- Ba3Pb5S8 (No. 1): r²SCAN+rVV10 computed band gap 1.56 eV
- CaHfO6Sr3 (No. 167): r²SCAN magnetic moment 0.00 μB/atom
- CsFeO2 (No. 122): r²SCAN+U formation energy -1.78 eV/atom
- ClK3O (No. 62): r²SCAN+rVV10 atomic volume 26.1 Å³/atom